Simulation summary

With DFT-r2SCAN, we obtain for orthorhombic PdSbZr (space group Pnma) (crystal structure from r2SCAN, cell edges b, a, c in order of increasing length) a specific Sharvin conductance, (111) plane of 0.254 ×10¹⁵ S/m².

Calculations on the reaction cyclo[C(CH2)CCHCHCH]* → cyclo[C(CH)CCHCHCH]* + H* on Si-terminated PtSi(011) (axes b < a < c) with rev-vdW-DF2 yield a TS C···H distance (bond cleavage) of 1.53 angstrom, a rigid-slab imaginary frequency at the first-order saddle point, given as a positive number of 1119 1/cm, a net charge on the adsorbate at the saddle point (Bader partitioning) of -1.46 e and a ZPE difference between transition state and initial state of -0.17 eV.

Calculations on the RuHCl + Cl channel of gas-phase RuHCl2 dissociation with B2GP-PLYP-D3(BJ)//ωB97X-D3(BJ) (remark: not checked against measurements; a ground state's spin is unsure) yield a ΔE_diss(0 K) of 3.84 eV.

With DFT-HSE06, we obtain for an O vacancy with added 2 H near the interface of amorphous Al2O3 on amorphous In3GaZn2O8 (0.4 Å into the amorphous Al2O3 from interface 1) (remark: one site in one model; one charge is only metastable; the passivant doesn't stay bonded at the defect; this method missed its lab check) a trap energy ET − EV for the +4/+3 transition, with respect to the a-In3GaZn2O8 valence band of 4.91 eV and a trap energy ET − EV for the +4/+2 transition, with respect to the a-In3GaZn2O8 valence band of 2.76 eV.

With PBEsol on HSE06 geometries, we obtain for O_i in baddeleyite-type HfO2 (charge +1, spin 1/2, about C1 symmetry, nucleus: Hf with 8 O at 2.04 to 2.77 Å, 2.77 Å from the atom with the most spin) (remark: the isotropic part lacks core polarization) an A_iso(¹⁷⁷Hf) of 6.34 MHz and a ¹⁷⁷Hf anisotropic hyperfine parameter b (A∥ = a + 2b) of 2.35 MHz.

With transition-state theory on rev-vdW-DF2//r²SCAN+rVV10, we obtain for 2,2,6,6-tetramethyl-3,5-heptanedione (enol) adsorbed on bare Cu(111) (1.48 nm² cell, gas at 10 Pa) (remark: this method missed its lab check on desorption) a log₁₀ of the equilibrium fractional surface coverage of the undissociated molecule at 250 °C, reactions excluded of -6.9.

Calculations on a Zn atom (bonded to 4 O; to 5 O without the defect; 2.53 Å from the defect) at an O vacancy (charge +2; the missing O was bonded to 2 In, 1 Ga and 1 Zn; nearest metals In at 2.1 Å, Ga at 2.2 Å, Zn at 2.5 Å, Zn at 3.6 Å and In at 3.6 Å) in In-Ga-Zn oxide (amorphous, 1:3:2 metal atomic ratio) with LAK on r²SCAN geometries (remark: such values missed their lab check; a learned potential made the glass) yield a ⁶⁷Zn quadrupolar coupling constant C_Q of 17.9 MHz.

Calculations on the binding of F⁻ to [HfF3(H2O)5]⁺ in water to give [HfF4(H2O)2] and 3 H2O with ωB97M-V/SMD//B3LYP-D4 with no outer waters (remark: this method missed its lab check; the method's mean absolute error on like measurements is 8.1 log units; a structure keeps a stray imaginary mode) yield a log K for binding at 25 °C of 24.1 and a ΔG° of reaction at 25 °C of -137.4 kJ/mol.

With DFT (LDA), we obtain for rock salt Zn0.67Mg0.33O with uncompensated vacancies on 2.08% of the O sites (fully relaxed Zn32Mg16O47 supercell, one special quasi-random structure) (remark: not checked against measurements) a unit-cell edge length a of 4.193 angstrom.

With DFT-PBEsol, we obtain for diffusion of the interstitial H in bulk θ-CuAl2 (remark: not checked against measurements) a barrier to migration of 0.01 eV.

Calculations on CH3CH2CH3* on N/Ti-terminated TiN(100) with RPBE//rev-vdW-DF2 (remark: the same calculation in rev-vdW-DF2 missed its lab check) yield an E_ads (negative if bound) of 0.23 eV and a formation energy with CH4(g) and H2(g) as reference states of 1.83 eV.

With harmonic transition-state theory on optB88-vdW//rev-vdW-DF2, we obtain for the conversion of surface-bound Al(CH3)2 and RhF6 into surface-bound Al(CH3)2F and RhF5 on Rh(111) (remark: the same calculation in rev-vdW-DF2 missed its lab check on barriers; the saddle is only one stage's, and another may be higher; a lower minimum lies just before the saddle; DFT didn't follow the whole path) a lg(kf/s⁻¹) at 200 °C, site-normalised, unit coverages of 13.0, a lg(kf/s⁻¹) at 300 °C, site-normalised, unit coverages of 13.1 and a lg(kf/s⁻¹) at 400 °C, site-normalised, unit coverages of 13.1.

Calculations on a Ga atom (bonded to 4 O; 2.38 Å from the defect) at interstitial H (charge -1; as a hydroxyl; nearest metals Ga at 2.4 Å, Zn at 2.7 Å, In at 2.7 Å, Ga at 2.9 Å and Ga at 3.0 Å) in amorphous InGaZnO4 with DFT-r2SCAN (remark: such values missed their lab check; a learned potential made the glass; metals trap two of the electrons, and in HSE06 such forms are almost never as stable as charge +1; includes a lasting rearrangement of the glass) yield a ⁷¹Ga quadrupolar coupling constant C_Q of 19.5 MHz and a ηQ of 0.50.

Calculations on the H_i–Fe_Ga center in GaN (charge +1, spin 5/2, about C3v symmetry, nucleus: Ga with 4 N at 1.94 to 1.95 Å, 3.32 Å from the atom with the most spin, mean of 6 alike) with PBEsol on HSE06 geometries (remark: the isotropic part lacks core polarization) yield an isotropic hf interaction constant a of ⁶⁹Ga of 13.2 MHz and a ⁶⁹Ga anisotropic hyperfine parameter b (A∥ = a + 2b) of 1.57 MHz.

Calculations on an In atom (bonded to 5 O; 3.76 Å from the defect) at interstitial H (charge -1; as H on metal; nearest metals In at 1.8 Å, In at 2.3 Å, In at 2.4 Å, Zn at 2.7 Å and In at 3.4 Å) in In-Ga-Zn oxide (amorphous, 5:1:3 metal atomic ratio) with DFT-r2SCAN (remark: such values missed their lab check, which had only other elements; a learned potential made the glass; usually not the lowest form at this charge; includes a lasting rearrangement of the glass; the sign means little, as η is near 1) yield a ¹¹⁵In quadrupolar coupling constant C_Q of -245 MHz and a ηQ of 1.

Calculations on the V_W–O_Se center in 2H-Se2W (2H polytype, at the measured lattice, charge 0, Cs symmetry, local vibrational mode: the 3rd highest of 4) with DFT-HSE06 (remark: the ground state's spin is unsure; may lie within the host's longitudinal optical band) yield a harmonic vibrational wavenumber of 330 1/cm.

With DFT-HSE06, we obtain for the Zn_Si–Ga_Si center in Si (Q = 0, S = 1/2, point group ~Cs) (remark: probably depends on the cell's size) a total spin population on the Ga atoms of 0.01 electrons, a total spin population on the Si atoms of 0.89 electrons and a total spin population on the Zn atoms of 0.10 electrons.

With rev-vdW-DF2, we obtain for the reaction AlH(MeCp)* → Al(MeCp)* + H* on Al/Sc-terminated Al3Sc(111) (remark: this method missed its lab check) an activation energy from the adsorbed reactant of 0.22 eV.

With ωB97M-V//ωB97X-D3(BJ), we obtain for gaseous ZrF(NMe2)2 (name: bis(dimethylamido)fluorozirconium) a Zr 4d contribution to the orbital occupied by the extra electron at the optimized anion geometry of 50 %, a Zr 5s contribution to the orbital occupied by the extra electron at the optimized anion geometry of 41 %, an excess-electron MO fraction outside the free atoms' occupied AO shells (optimized anion) of 6 % and a root-mean-square radius of the excess electron's orbital at the optimized anion geometry of 2.5 angstrom.

With ωB97M-V//ωB97X-D3(BJ), we obtain for the gas-phase dissociation GaMe(PH3)⁺ → GaMe + PH3⁺ (remark: not checked against measurements) a dissociation energy at 0 K of 2.93 eV.

With r²SCAN+rVV10, we obtain for a slab model of the monoclinic Hf0.5Zr0.5O2 (010) surface (P21/c, free-standing, 6 cation layers) (alternating Hf and Zr planes, 2 HF adsorbed per 27 Å² cell on each surface) (remark: not checked against measurements) an ECN of cation layer 1 from each surface, averaged over the two sides of 6.8, an ECN of cation layer 2 from each surface, averaged over the two sides of 6.8 and an ECN of cation layer 3 from each surface, averaged over the two sides of 6.7.

Calculations on the aqueous conversion of [Cu(S2O3)(H2O)3] (square pyramidal, doublet, ligand bound by 1 S and 1 sulfuryl O) to [Cu(S2O3)(H2O)2] (square planar, doublet, ligand bound by 1 S and 1 sulfuryl O) (balanced by liquid water; ligand, in any protonation state: thiosulfate) with r²SCAN-D4/SMD//B3LYP-D4 with no outer waters (remark: not checked against measurements) yield a standard Gibbs energy difference (products − reactants) at 25 °C of 9.5 kJ/mol.

With r²SCAN+rVV10, we obtain for a free-standing (211) slab of antipolar orthorhombic (Pbca) ZrO2 with 5 cation layers (8 adsorbed H2O per face per 91 Å² surface unit cell, indices based on a 10.1 × 5.3 × 5.1 Å unit cell) (remark: this method missed its lab check) a γ_surf (mean of both faces, relative to the crystal and free H2O at 0 K) of -0.3 J/m² and an energy of adsorption on the initially bare film, per H2O (negative when energetically favoured) of -1.252 eV.

Calculations on the reaction Ru(EtCp)(dmpd)* + O* → Ru(cyclo[C(CHCH3)CHCHCHCH])(dmpd)* + OH* on Ru(0001) (dmpd: 2,4-dimethylpentadienyl) with r²SCAN+rVV10//rev-vdW-DF2 (remark: this method puts whole depositions too far uphill; an adsorbed state has a lower form, perhaps behind a barrier) yield a reaction energy at infinite separation of the adsorbed species of -2.21 eV.